Q: What does r²SCAN give for Mg replacing Ga adjacent to Hf replacing Ga (Mg_Ga–Hf_Ga) in β-gallium sesquioxide (0 charge state, on the gallium site with 6 oxygen neighbors between 1.94 and 2.07 Å)?
A: The Bader charge of one Ga atom 4.7 Å from the defect center is 2.00 e.

Q: What does PBEsol on HSE06 geometries give for Os replacing Si (Os_Si) in beta-trisilicon tetranitride (charge -1, spin 1/2, about Cs symmetry, nucleus: Si with 4 N at 1.67 to 1.73 Å, 3.15 Å from the atom with the most spin)?
A: The Voronoi spin population of the atom is 0.008 electrons.

Task: estimate the ωB97M-V//ωB97X-D3(BJ) result for the gas-phase abstraction WH2Cp2 + F → WHCp2 + HF (remark: this method missed its lab check on transition metals' reaction enthalpies; strong spin-orbit coupling is left out).
Answer: reaction enthalpy ΔH_r (298 K) -257.8 kJ/mol, reaction Gibbs free energy (T = 100 °C, p = 1 bar) -267.1 kJ/mol, reaction Gibbs free energy (T = 200 °C, p = 1 bar) -269.3 kJ/mol, reaction Gibbs free energy (T = 300 °C, p = 1 bar) -271.5 kJ/mol and reaction Gibbs free energy (T = 400 °C, p = 1 bar) -273.6 kJ/mol

Task: estimate the r2SCAN on HSE06 geometries result for F on O's site next to Nb on Hf's site in monoclinic HfO2 (P21/c) (charge 0, spin 1, on the O site with 3 Hf at a mean 2.08 Å, about C1 symmetry, nucleus: Hf with 7 O at 2.04 to 2.26 Å, 3.33 Å from the atom with the most spin) (remark: hardly checked against measurements for such a metal; the isotropic part lacks core polarization).
Answer: isotropic component of the ¹⁷⁷Hf hyperfine tensor 2.85 MHz and dipolar ¹⁷⁷Hf hyperfine coupling constant T (A∥ = a_iso + 2T) -0.08 MHz

Q: What does a mean-field microkinetic model on RPBE//rev-vdW-DF2 (worse than guessing on published processes) give for thermal ALD of Mo5Si3 on Si-terminated Mo5Si3(110) from MoH2Cp2, then SiH4, then H2 (doses: 10 Pa for 2 s then 100 Pa for 10 s then 100 Pa for 10 s, with 5 s purges) (remark: this model missed its lab check; the model has no sink for the precursor's carbon, so any that stays limits growth; no growth of Mo5Si3, with solid SiC favoured; that may be false, as this functional puts deposition too far uphill)?
A: The net growth per cycle (GPC) of Mo at 400 °C is 0.00 atoms/nm² and the net growth per cycle (GPC) of Si at 400 °C is 0.00 atoms/nm².

Task: estimate the r2SCAN + T-matrix and Boltzmann transport result for the N interstitial (N_i) in 3C-carborundum (charge state +1, 2 unpaired electrons, free-carrier scattering neglected, defect concentration 1 × 10²⁰ cm⁻³, T = 300 K, RTA) (remark: this method missed its lab check on dopants that give free carriers; the defect's scattering is probably a little low; leaves out scattering by the defect's spin or reorientation; may not be converged in the phonon mesh).
Answer: vibrational frequency below which modes carry 50% of the phonon heat flux 3.0 THz and MFP below which phonons contribute 50% of the lattice thermal conductivity 1100 nm

Q: What does r²SCAN give for an H atom (neighbours In at 1.77 Å (which has 5 O); nearest O at 2.47 and 2.50 Å) at an O vacancy with one H 2.6 Å away (charge -1; as H on metal; the missing O was bonded to 3 In; the metals nearest to the vacant site are In at 1.7 Å, In at 1.8 Å, In at 2.3 Å, In at 3.1 Å and Ga at 3.4 Å) in amorphous In-Ga-Zn oxide (In:Ga:Zn = 2:1:1) (remark: such values missed their lab check, which had only other elements; a learned potential made the glass; it may ionize in a larger cell; metals trap two of the electrons, and in HSE06 such forms are almost never as stable as charge +1)?
A: The ²H C_Q is 0.050 MHz and the electric field gradient asymmetry parameter is 0.16.

Q: What does PBE0-D3(BJ)/SMD//B3LYP-D4 with no outer waters give for the reaction [Zr(OH)4(H2O)2] + C4H6O5 ⇌ [Zr(C4H4O5)(OH)2(H2O)2] + 2 H2O in aqueous solution (ligand, in any protonation state: L-malate) (remark: not checked against measurements, and ωB97M-V/SMD's mean absolute error on binding constants is 9.3 log units)?
A: The log K at 25 °C is 9.9.